First-principles data

Q: What does PBEsol give for a substitutional Se impurity at the N site (Se_N) in Ti2HfCN2 (I4/mmm) (on 1 of 10 sublattice sites)?
A: The near-Fermi-level density of states (DOS, window half-width ≈ 0.4 eV) is 0.319 states/eV per atom.

Q: What does r2SCAN give for a neutral O vacancy (V_O) (next to 2 Ir and 1 Ti) in WTiIr2O8 (Immm) (supercell size: 24 atoms)?
A: The near-Fermi-level density of states (DOS, window half-width ≈ 0.4 eV) is 0.307 states/eV per atom.

Q: What does PBEsol give for a substitutional Cd impurity at the Ag site (Cd_Ag) in Na3AgIn2 (Fd-3m) (on 1 of 4 sublattice sites)?
A: The near-Fermi-level density of states (DOS, window half-width ≈ 0.4 eV) is 0.349 states/eV per atom.

Q: What does PBE give for a substitutional In impurity at the Zn site (In_Zn) in Y2PtZn (P4/mmm) (on 1 of 8 sublattice sites)?
A: The near-Fermi-level density of states (DOS, window half-width ≈ 0.4 eV) is 0.611 states/eV per atom.

Task: estimate the PBEsol result for TiNbRu2 (P4/mmm) (biaxially strained by +1% in the (001) plane) (remark: doubtful).
Answer: near-Fermi-level density of states (DOS, window half-width ≈ 0.4 eV) 0.834 states/eV per atom

Q: What does r2SCAN give for a substitutional F impurity at the O site (F_O) (next to 3 V) in Al3V3C4O4 (Pm) (doped with 25% fluorine)?
A: The near-Fermi-level density of states (DOS, window half-width ≈ 0.4 eV) is 0.168 states/eV per atom, the spin polarisation near the Fermi level is 53.26 %, the total spin magnetic moment of the cell is 3.238 μ_B and the largest local spin magnetic moment μ_spin is 1.400 μ_B.

Q: What does r2SCAN give for Mg substituting for Ni in KNi2Se2 (I4/mmm) (1 in 10)?
A: The near-Fermi-level density of states (DOS, window half-width ≈ 0.4 eV) is 0.923 states/eV per atom.

Q: What does LDA give for InBP2 (R3m)?
A: The near-Fermi-level density of states (DOS, window half-width ≈ 0.4 eV) is 0.126 states/eV per atom.

Task: estimate the PBEsol result for Ru2RhNiAl4 (Cmmm).
Answer: near-Fermi-level density of states (DOS, window half-width ≈ 0.4 eV) 0.380 states/eV per atom

Task: estimate the SCAN result for a substitutional Hg impurity at the Ga site (Hg_Ga) (site 1 of 4) in AlInGa2N2As2 (Pmm2) (doped with 25% mercury).
Answer: near-Fermi-level density of states (DOS, window half-width ≈ 0.4 eV) 0.172 states/eV per atom

Q: What does PBEsol give for Co substituting for Pd in Heusler LiPd2Ge (Fm-3m) (1 in 16)?
A: The near-Fermi-level density of states (DOS, window half-width ≈ 0.4 eV) is 0.465 states/eV per atom, the spin polarisation near the Fermi level is -3.98 %, the total spin magnetic moment of the cell is 1.672 μ_B and the largest local spin magnetic moment μ_spin is 1.085 μ_B.

Task: estimate the PBE result for Ru4AlGe3 (Im-3m) (remark: doubtful).
Answer: near-Fermi-level density of states (DOS, window half-width ≈ 0.4 eV) 0.329 states/eV per atom

Task: estimate the PBE result for a neutral Ga-on-In antisite (Ga_In) in InGaNSb (R3m) (supercell size: 28 atoms).
Answer: near-Fermi-level density of states (DOS, window half-width ≈ 0.4 eV) 0.245 states/eV per atom

Q: What does PBEsol give for a neutral Ta-on-In antisite (Ta_In) in LiInTa2N4 (I-4m2) (supercell size: 32 atoms)?
A: The near-Fermi-level density of states (DOS, window half-width ≈ 0.4 eV) is 0.201 states/eV per atom.

Q: What does PBE give for Cu2TlTe2 (I4/mmm)?
A: The near-Fermi-level density of states (DOS, window half-width ≈ 0.4 eV) is 0.387 states/eV per atom.

Task: estimate the LAK result for HfZrTaVTe8 (P2/m).
Answer: near-Fermi-level density of states (DOS, window half-width ≈ 0.4 eV) 0.341 states/eV per atom, spin polarisation near the Fermi level 26.64 % and largest local spin magnetic moment μ_spin 1.988 μ_B

Q: What does PBE give for molybdenum(IV) telluride (MoTe2) (Pa-3)?
A: The near-Fermi-level density of states (DOS, window half-width ≈ 0.4 eV) is 0.556 states/eV per atom, the spin polarisation near the Fermi level is -58.63 % and the largest local spin magnetic moment μ_spin is 1.667 μ_B.

Task: estimate the SCAN result for a substitutional Bi impurity at the Ta site (Bi_Ta) in TaWCN (Pmm2) (doped with 25% bismuth).
Answer: near-Fermi-level density of states (DOS, window half-width ≈ 0.4 eV) 0.270 states/eV per atom

Q: What does PBE give for a substitutional C impurity at the N site (C_N) (next to 5 Hf and 1 Ti) in HfTiN2 (P4/nmm) (doped with 12.5% carbon)?
A: The near-Fermi-level density of states (DOS, window half-width ≈ 0.4 eV) is 0.374 states/eV per atom.

Q: What does PW91 give for Ti4AlSi3 (I4/mmm)?
A: The near-Fermi-level density of states (DOS, window half-width ≈ 0.4 eV) is 0.627 states/eV per atom.

Q: What does r²SCAN+rVV10 give for a neutral S-on-Se antisite (S_Se) in NbWS2Se2 (P-6m2) (supercell size: 24 atoms)?
A: The near-Fermi-level density of states (DOS, window half-width ≈ 0.4 eV) is 0.361 states/eV per atom.

Task: estimate the r2SCAN result for a neutral N vacancy (V_N) (site 1 of 4) in Ti5Nb2N7 (C2/m) (supercell size: 42 atoms).
Answer: near-Fermi-level density of states (DOS, window half-width ≈ 0.4 eV) 0.421 states/eV per atom

Task: estimate the r2SCAN result for a substitutional Zn impurity at the Ir site (Zn_Ir) in ThIr (Cmcm) (on 1 of 12 sublattice sites) (remark: doubtful: the average over energy may be far from the value at the Fermi level itself, and can even change the other way).
Answer: near-Fermi-level density of states (DOS, window half-width ≈ 0.4 eV) 0.583 states/eV per atom

Task: estimate the PBE result for a substitutional Hf impurity at the Ti site (Hf_Ti) (next to 10 Si) in Ti4GeSi7 (C2) (doped with 8.33% hafnium).
Answer: near-Fermi-level density of states (DOS, window half-width ≈ 0.4 eV) 0.362 states/eV per atom

Q: What does PBE+D3(BJ) give for WMoTe4 (Pmn21)?
A: The near-Fermi-level density of states (DOS, window half-width ≈ 0.4 eV) is 0.334 states/eV per atom.

Q: What does r2SCAN give for Ir2PdNiSi2Ge2 (Pm)?
A: The near-Fermi-level density of states (DOS, window half-width ≈ 0.4 eV) is 0.248 states/eV per atom.

Task: estimate the PBE result for Nb2MoCN2 (P-6m2).
Answer: near-Fermi-level density of states (DOS, window half-width ≈ 0.4 eV) 0.309 states/eV per atom

Task: estimate the PBEsol result for a neutral Nb vacancy (site 4 of 4) in Nb6BC3 (C2) (30-atom cell).
Answer: near-Fermi-level density of states (DOS, window half-width ≈ 0.4 eV) 0.409 states/eV per atom

Q: What does PBE give for Ta substituting for Ti in FeB-type TiSi (Pnma) (6.25% Ta) (remark: doubtful: the average over energy may be far from the value at the Fermi level itself, and can even change the other way)?
A: The near-Fermi-level density of states (DOS, window half-width ≈ 0.4 eV) is 0.417 states/eV per atom.

Q: What does PBE+D3(BJ) give for Ta3NbSe8 (P-6m2)?
A: The near-Fermi-level density of states (DOS, window half-width ≈ 0.4 eV) is 0.547 states/eV per atom.

Task: estimate the revPBE result for a neutral O interstitial (O_i) in Si11C (Cm) (supercell size: 36 atoms).
Answer: near-Fermi-level density of states (DOS, window half-width ≈ 0.4 eV) 0.074 states/eV per atom

Task: estimate the SCAN result for Pt2SSe3 (P3m1).
Answer: near-Fermi-level density of states (DOS, window half-width ≈ 0.4 eV) 0.157 states/eV per atom